r2SCAN + SOC gives negative charge carriers (e⁻) in potassium tetrafluoropalladate(II) (space group No. 12) (remark: The electrons are so heavy that they may hop rather than move in bands, which the calculation assumes) a Seebeck coefficient (1e+18 cm⁻³ doping, 900 K) of -830 μV K⁻¹, a Seebeck coefficient (1e+19 cm⁻³ doping, 900 K) of -632 μV K⁻¹, a Seebeck coefficient (1e+20 cm⁻³ doping, 900 K) of -433 μV K⁻¹ and a Seebeck coefficient (1e+21 cm⁻³ doping, 900 K) of -231 μV K⁻¹. r2SCAN + SOC gives p-type conduction in C4 Rh1 Sc3 (space group No. 12) (remark: The undoped crystal's own electrons and holes change the coefficient by 10 μV/K or more up to 10²¹ per cm³ at 300 K, up to 10²¹ at 600 K and up to 10²¹ at 900 K, and the second set's often at heavier doping and lower temperature too. Those values hang on the overlap, and on giving electrons and holes the same relaxation time. r2SCAN can close a real gap) a Seebeck coefficient (1e+18 cm⁻³ doping, 900 K) of 20 μV K⁻¹, a Seebeck coefficient (1e+19 cm⁻³ doping, 900 K) of 20 μV K⁻¹, a Seebeck coefficient (1e+20 cm⁻³ doping, 900 K) of 22 μV K⁻¹ and a Seebeck coefficient (1e+21 cm⁻³ doping, 900 K) of 37 μV K⁻¹. r2SCAN + SOC predicts that negative charge carriers (e⁻) in germanium monosulfide (space group No. 129) (remark: The undoped crystal's own electrons and holes change the coefficient by 10 μV/K or more up to 10¹⁹ per cm³ at 900 K, and the second set's often at heavier doping and lower temperature too. Those values hang on the gap, and on giving electrons and holes the same relaxation time. r2SCAN usually makes a gap too narrow. HSE06 gives these bands a gap of 1.13 eV) has a Seebeck coefficient (1e+18 cm⁻³ doping, 900 K) of -289 μV K⁻¹, a Seebeck coefficient (1e+19 cm⁻³ doping, 900 K) of -542 μV K⁻¹, a Seebeck coefficient (1e+20 cm⁻³ doping, 900 K) of -358 μV K⁻¹ and a Seebeck coefficient (1e+21 cm⁻³ doping, 900 K) of -177 μV K⁻¹. HSE06 + SOC gives holes in AlSnSe2 (space group I4/mcm) a Seebeck coefficient (1e+18 cm⁻³ doping, 900 K) of -5 μV K⁻¹, a Seebeck coefficient (1e+19 cm⁻³ doping, 900 K) of -5 μV K⁻¹, a Seebeck coefficient (1e+20 cm⁻³ doping, 900 K) of -5 μV K⁻¹ and a Seebeck coefficient (1e+21 cm⁻³ doping, 900 K) of -8 μV K⁻¹. r2SCAN + SOC gives p-type conduction in Ba2 Bi1 Dy1 O6 (space group No. 225) a Seebeck coefficient (1e+18 cm⁻³ doping, 900 K) of 860 μV K⁻¹, a Seebeck coefficient (1e+19 cm⁻³ doping, 900 K) of 662 μV K⁻¹, a Seebeck coefficient (1e+20 cm⁻³ doping, 900 K) of 464 μV K⁻¹ and a Seebeck coefficient (1e+21 cm⁻³ doping, 900 K) of 267 μV K⁻¹. r2SCAN + SOC predicts that electrons in Pb2TeO5 (space group C2/c) has a Seebeck coefficient (1e+18 cm⁻³ doping, 900 K) of -625 μV K⁻¹, a Seebeck coefficient (1e+19 cm⁻³ doping, 900 K) of -428 μV K⁻¹, a Seebeck coefficient (1e+20 cm⁻³ doping, 900 K) of -240 μV K⁻¹ and a Seebeck coefficient (1e+21 cm⁻³ doping, 900 K) of -104 μV K⁻¹. HSE06 + SOC gives p-type conduction in As2 Bi1 O8 Y1 (space group No. 119) a Seebeck coefficient (1e+18 cm⁻³ doping, 900 K) of 696 μV K⁻¹, a Seebeck coefficient (1e+19 cm⁻³ doping, 900 K) of 498 μV K⁻¹, a Seebeck coefficient (1e+20 cm⁻³ doping, 900 K) of 301 μV K⁻¹ and a Seebeck coefficient (1e+21 cm⁻³ doping, 900 K) of 114 μV K⁻¹. r2SCAN + SOC predicts that negative charge carriers (e⁻) in In1 Sb1 Te3 (space group No. 160) (remark: The undoped crystal's own electrons and holes change the coefficient by 10 μV/K or more up to 10¹⁹ per cm³ at 300 K, up to 10²⁰ at 600 K and up to 10²⁰ at 900 K, and the second set's often at heavier doping and lower temperature too. Those values hang on the overlap, and on giving electrons and holes the same relaxation time. r2SCAN can close a real gap. HSE06 gives these bands a gap of 0.12 eV) has a Seebeck coefficient (1e+18 cm⁻³ doping, 900 K) of -71 μV K⁻¹, a Seebeck coefficient (1e+19 cm⁻³ doping, 900 K) of -80 μV K⁻¹, a Seebeck coefficient (1e+20 cm⁻³ doping, 900 K) of -144 μV K⁻¹ and a Seebeck coefficient (1e+21 cm⁻³ doping, 900 K) of -108 μV K⁻¹. r2SCAN + SOC gives p-type conduction in yavapaiite-type SrGe(PO4)2 (space group No. 12) a Seebeck coefficient (1e+18 cm⁻³ doping, 900 K) of 787 μV K⁻¹, a Seebeck coefficient (1e+19 cm⁻³ doping, 900 K) of 588 μV K⁻¹, a Seebeck coefficient (1e+20 cm⁻³ doping, 900 K) of 390 μV K⁻¹ and a Seebeck coefficient (1e+21 cm⁻³ doping, 900 K) of 194 μV K⁻¹. r2SCAN + SOC predicts that p-type conduction in ordered In0.75Al0.25As (space group No. 215) (remark: The undoped crystal's own electrons and holes change the coefficient by 10 μV/K or more up to 10¹⁸ per cm³ at 900 K, and the second set's often at heavier doping and lower temperature too. Those values hang on the gap, and on giving electrons and holes the same relaxation time. r2SCAN usually makes a gap too narrow. HSE06 gives these bands a gap of 0.93 eV) has a Seebeck coefficient (1e+18 cm⁻³ doping, 900 K) of 306 μV K⁻¹, a Seebeck coefficient (1e+19 cm⁻³ doping, 900 K) of 466 μV K⁻¹, a Seebeck coefficient (1e+20 cm⁻³ doping, 900 K) of 280 μV K⁻¹ and a Seebeck coefficient (1e+21 cm⁻³ doping, 900 K) of 125 μV K⁻¹. HSE06 + SOC gives holes in Ba3CaSb2O9 (space group C2/c) (remark: The holes are so heavy that they may hop rather than move in bands, which the calculation assumes) a Seebeck coefficient (1e+18 cm⁻³ doping, 900 K) of 868 μV K⁻¹, a Seebeck coefficient (1e+19 cm⁻³ doping, 900 K) of 670 μV K⁻¹, a Seebeck coefficient (1e+20 cm⁻³ doping, 900 K) of 472 μV K⁻¹ and a Seebeck coefficient (1e+21 cm⁻³ doping, 900 K) of 276 μV K⁻¹. r2SCAN + SOC gives p-type conduction in hambergite (Be2(BO3)(OH)) a Seebeck coefficient (1e+18 cm⁻³ doping, 900 K) of 778 μV K⁻¹, a Seebeck coefficient (1e+19 cm⁻³ doping, 900 K) of 579 μV K⁻¹, a Seebeck coefficient (1e+20 cm⁻³ doping, 900 K) of 382 μV K⁻¹ and a Seebeck coefficient (1e+21 cm⁻³ doping, 900 K) of 190 μV K⁻¹. HSE06 + SOC gives p-type conduction in cubic dicalcium stannide (space group No. 225) a Seebeck coefficient (1e+18 cm⁻³ doping, 900 K) of -299 μV K⁻¹, a Seebeck coefficient (1e+19 cm⁻³ doping, 900 K) of 531 μV K⁻¹, a Seebeck coefficient (1e+20 cm⁻³ doping, 900 K) of 471 μV K⁻¹ and a Seebeck coefficient (1e+21 cm⁻³ doping, 900 K) of 280 μV K⁻¹. HSE06 + SOC gives negative charge carriers (e⁻) in beryllium nitride (space group No. 206) a Seebeck coefficient (1e+18 cm⁻³ doping, 900 K) of -578 μV K⁻¹, a Seebeck coefficient (1e+19 cm⁻³ doping, 900 K) of -381 μV K⁻¹ and a Seebeck coefficient (1e+20 cm⁻³ doping, 900 K) of -196 μV K⁻¹. r2SCAN + SOC gives p-type conduction in hexagonal samarium trihydride (space group No. 165) (remark: The undoped crystal's own electrons and holes change the coefficient by 10 μV/K or more up to 10¹⁸ per cm³ at 300 K, up to 10¹⁹ at 600 K and up to 10¹⁹ at 900 K, and the second set's often at heavier doping and lower temperature too. Those values hang on the gap, and on giving electrons and holes the same relaxation time. r2SCAN usually makes a gap too narrow. In the DFT code and without spin-orbit coupling, HSE06 gives these bands a gap of 0.43 eV) a Seebeck coefficient (1e+18 cm⁻³ doping, 900 K) of 34 μV K⁻¹, a Seebeck coefficient (1e+19 cm⁻³ doping, 900 K) of 104 μV K⁻¹ and a Seebeck coefficient (1e+20 cm⁻³ doping, 900 K) of 126 μV K⁻¹. r2SCAN + SOC gives negative charge carriers (e⁻) in ordered In0.5Ga2.5As2 (space group No. 160) (remark: The undoped crystal's own electrons and holes change the coefficient by 10 μV/K or more up to 10²¹ per cm³ at 300 K, up to 10²¹ at 600 K and up to 10²¹ at 900 K, and the second set's often at heavier doping and lower temperature too. Those values hang on the overlap, and on giving electrons and holes the same relaxation time. r2SCAN can close a real gap. HSE06 gives these bands no gap) a Seebeck coefficient (1e+18 cm⁻³ doping, 900 K) of -9 μV K⁻¹, a Seebeck coefficient (1e+19 cm⁻³ doping, 900 K) of -9 μV K⁻¹, a Seebeck coefficient (1e+20 cm⁻³ doping, 900 K) of -9 μV K⁻¹ and a Seebeck coefficient (1e+21 cm⁻³ doping, 900 K) of -7 μV K⁻¹.